Computed values

formula & system & method & remark & result \\
\hline
bare α-quartz SiO2(0001), closed by siloxane bridges & band of the Si-O stretch of O bonded to Hf and Si (one mode per cell) at the reacting site after the step HfCl4 → HfCl3* + Cl*, 1.4 nm² cell & r2SCAN+rVV10 & such values missed their lab check in r2SCAN+rVV10; the product may have lower forms & harm. freq. 1014 cm⁻¹ \\
missing O atom at the (100) 180° domain wall of ferroelectric orthorhombic HfO2 (space group Pca2₁) & tetragonal mode preserved across the wall, polar layers in registry, charge state +1, defect at (0.25, 0.75, 0.25) in the nonpolar parent cell, 3-fold coordinated O site, one defect per 51 Å² of wall, wall motion with O remaining inside its cation tetrahedron & r2SCAN+rVV10 & not checked against measurements; depends on the cell's width & domain-wall motion barrier without the defect, for the same wall area 0.308 eV \\
m-WO3(001), clean surface & etch step *OH + *OH → *O + H2O(g) (H2O forming from OH and a neighbouring OH; once the site has reacted with 2 HBr), 1.08 nm² supercell & RPBE//r2SCAN+rVV10 & not checked against measurements; the initial surface may have a lower form & energy change of reaction through to fully separated products -0.24 eV; ΔE to the adsorbed final state, prior to desorption -0.27 eV \\
corundum (aluminium oxide) & zinc–zirconium complex (Zn_{Al}–Zr_{Al}), charge +1, spin 1/2, about C1 symmetry, nucleus: Al with 6 O at 1.82 to 2.00 Å, 1.86 Å from the atom with the most spin & PBEsol on HSE06 geometries & - & ²⁷Al nuclear quadrupole coupling constant (NQCC) -3.16 MHz; net spin within the atom's Voronoi cell -0.004 electrons \\
diamond (carbon) & interstitial sodium atom, q = -1, without phonon-carrier scattering & PBEsol (partly with r2SCAN force constants) + T-matrix and Boltzmann transport & the same calculation in r2SCAN missed its lab check on dopants that give free carriers; from a small supercell, whose images affect the defect strongly & critical defect density nc for a 10% loss of lattice thermal conductivity (LTC) at 300 K 1.1e+18 cm⁻³; critical defect density nc for a 50% loss of lattice thermal conductivity (LTC) at 300 K 1.4e+19 cm⁻³ \\
alpha-gallium(III) nitride & manganese–sulfur complex (Mn_{Ga}–S_{N}), charge 0, spin 5/2, about Cs symmetry, nucleus: Ga with 4 N at 1.90 to 1.96 Å, 3.22 Å from the atom with the most spin, mean of 2 alike & DD-PBE0 on HSE06 geometries & the isotropic part lacks core polarization & ⁶⁹Ga isotropic hyperfine coupling 12.7 MHz; Ga-69 dipolar hyperfine constant A_dip (A∥ = A_iso + 2A_dip) 0.71 MHz \\
formation of SiH3* and H* from SiH4* on the Mo(110) slab with Cp preadsorbed at a surface density of 2.3 nm⁻² & supercell area of 1.75 nm² & harmonic transition-state theory on r2SCAN+rVV10//rev-vdW-DF2 & the same calculation in rev-vdW-DF2 missed its lab check on clean surfaces' barriers & log10 of the reverse rate constant in s⁻¹ at 300 °C, per site at unit coverages 8.7; log10 of the probability of reaction per impinging gas molecule at 300 °C, provided the layer does not block it 0.0 \\
bare (0001) face of beta-Si3N4 & O atom (in OH; bonded to H, and to Si of the surface; donating an H bond to N; one of 2 alike) of reacted H2O2 (split into 2 × OH (on Si)), surface coverage 0.67 nm⁻² & r2SCAN on r2SCAN+rVV10 geometries & the surface is metastable, as it has a lower form; other products may be lower & initial-state Bader charge of O (no core hole) -1.50 e; final-state Bader charge of O, including the core-hole charge -0.89 e; increase in the adsorbate's Bader electron population with the core hole (an overestimate of the charge transfer) 0.27 \\
non-crystalline In–Ga–Zn oxide with [In]:[Ga]:[Zn] = 1:2:1 & O atom (bonded to 2 Ga and 1 Zn at 1.83 to 1.93 Å), sample 7, generated by quenching, no defect introduced & DFT (r2SCAN) & such values missed their lab check; a learned potential made the glass & electric quadrupole coupling constant C_Q of the O-17 nucleus 5.65 MHz; EFG asymmetry parameter η 0.54 \\
Ir(111) with no preadsorbed species & band of the symmetric C-H stretch of CH3 bonded to Si (3 modes per cell) at the reacting site before the step Cl* + SiMe3* → SiMe3Cl (earlier: SiMe3Cl dissociates at its bond to Cl), 1.0 nm² surface cell & rev-vdW-DF2 & not checked against measurements & IR intensity per cell with the field normal to the surface 0.8 km/mol \\
antiferrodistortive strontium titanium oxide & substitutional rhenium impurity at the titanium site, spin-polarized, total moment 1 μB at charge state +2 and 2 μB at charge state +1 & hybrid DFT (HSE06) & depends on the cell's size; may include a distortion of the host itself & generalized coordinate change ΔQ, charge states +2/+1 1.55 amu^½ Å; peak atomic displacement for the +2/+1 charge-state pair 0.09 angstrom \\
fluorinated ZnO(10-10) surface of wurtzite, 11.9 F per nm² & surface O atom (bonded to 4 Zn; 1.6 Å below the adsorbate-free surface's top heavy atom) beside intact adsorbed iPrOH, surface coverage 0.75 nm⁻² & HSE06 ΔSCF on r2SCAN+rVV10 geometries & its lab check passed, but had no case like this; the surface is metastable, as it has a lower form; a bond of the surface opens & O 1s core ionization energy (relative to the vacuum level of the surface with no adsorbate, calibrated using one experimental peak) 537.34 eV; O 1s BE shift from the substrate signal 0.10 eV \\